DFT results

formula  symmetry  theory  closest Au–Zn contact distance [angstrom]  closest Au–In contact distance [angstrom]  closest Ca–Zn contact distance [angstrom]
trigonal CaAu2Zn2In  P-3m1  r2SCAN  2.59  3.00  3.23